## Ag4 Au5 Cu6 (No. 146)
BLYP results
remark: doubtful: it includes the strain energy of another functional's geometry
Au3Cu2–Ag3Cu2 mixing energy (P-3m1 endmembers as reference): -16.23 meV per atom